Computed values

fluorinated (-111) face of monoclinic-phase HfO2 carrying 18.3 fluorine atoms per square nanometer, F atom (bonded to Xe, and to Hf of the surface) of intact adsorbed XeF2, surface coverage 0.76 nm⁻² / r2SCAN+rVV10 (remark: the surface is metastable, as it has a lower form; a bond of the surface opens) / interatomic distance between bonded F and Xe atoms: 2.13 Å / adsorbate–substrate bond distance d(F–Hf): 2.20 Å / vertical offset Δz from the highest non-H atom of the pre-adsorption surface: -0.1 Å